According to SevenNet-l3i5 (machine-learned potential), AlPt2CdBa (I-4m2, No. 119) has a softest optical mode frequency at q = 0 (negative if unstable) of 43.49 cm⁻¹.
According to PET-OMAD-S (machine-learned potential), InAu4Ag2 (Cm, No. 8) has a speed of sound (shear waves, polycrystal) of 1.312 km s⁻¹ and a Debye temperature (elastic) of 170.8 K.
At the DFT (r2SCAN) level, SrNb2Ir2 (I4/mmm) shows an E_form of -0.50 eV atom⁻¹.
According to DFT (r2SCAN), RhAgCs2Cl6 (Fm-3m, No. 225) (on the lattice of Cs2KRhCl6) has an optical birefringence (extraordinary minus ordinary) of 0.000.
At the DFT (r2SCAN) level, ZnSiO3 (P-1) shows a directional harmonic mean hole mass ⟨1/mh*⟩⁻¹ of 2.190 m_e.
At the DFT (r2SCAN) level, Ga2AgZr (P4/mmm, No. 123) (+1.5% biaxial strain in the (001) plane) shows a V/N of 17.8 Å³/atom.
According to DFT (r2SCAN), Al2Sr3As3P (C2, No. 5) (+2.4% uniaxial strain along [100], other dimensions held) (remark: without LO-TO splitting) has a highest phonon wavenumber at q = 0 (without LO–TO splitting) of 384 cm⁻¹.
According to vdW-DF-cx, Al2Cu3Ni (P-3m1, No. 164) has a V/N of 12.5 Å³/atom.